Calculated properties

vdW-DF2 gives a tungsten-for-aluminum substitution (W_Al) in delafossite cuprous aluminate [R-3m] (1 of 13 replaced) (remark: doubtful: it includes the strain energy of another functional's geometry) a substitution energy of 5.96 eV.

r2SCAN+D3(BJ)-ATM predicts that tetragonal Y3ScAg2 [P4/mmm] has a volume of 25.2 Å³ per atom.